r2SCAN gives Mn6SiGeC2 [I-42m] (+3% biaxial strain in the (001) plane) a strain normal to the (001) plane of -1.120 %.

r2SCAN predicts that Y4RuNi3 [I4/mmm] (+0.75% biaxial strain in the (001) plane) has a strain normal to the (001) plane of -0.649 %.

PBEsol predicts that SrFe2Se4 [I4/m] (+0.8% biaxial strain in the (001) plane) has a strain normal to the (001) plane of -0.303 %.

r2SCAN predicts that tetragonal AgAlGeO4 [I-4] (ε_biax = -2.4% in the (001) plane) has a strain normal to the (001) plane of 3.498 %.

r2SCAN predicts that In3GaAs3P [P4/mmm] (+1.2% biaxial strain in the (001) plane) has a strain normal to the (001) plane of -0.588 %.

r2SCAN predicts that tetragonal Hf2TiRu [P4/mmm] (ε_biax = -1.5% in the (001) plane) has a strain normal to the (001) plane of 1.592 %.

PBEsol gives L10 CoPt [P4/mmm] (ε_biax = -0.75% in the (001) plane) a strain normal to the (001) plane of 0.771 %.

r2SCAN gives La3Mg4Lu [P4/mmm] (+1.5% biaxial strain in the (001) plane) a strain normal to the (001) plane of -1.870 %.